First-principles data

Q: What does PBEsol ΔSCF on r2SCAN+rVV10 geometries give for a surface Ga atom (bonded to 2 O and 2 F, and to Cl of the adsorbate; 1.2 Å below the adsorbate-free surface's top heavy atom; one of 2 alike) beside reacted SiMe3Cl (split into C3H9Si (on F) and Cl (on Ga)) on fluorinated β-Ga2O3(010) with 2.9 terminal F and 8.7 μ-F per nm² (surface coverage 0.73 nm⁻²) (remark: its lab check passed, but had no case like this; the surface is metastable, as it has a lower form; other products may be lower)?
A: The Ga 2p3/2 chemical shift referenced to the substrate's own Ga 2p3/2 line is 0.83 eV.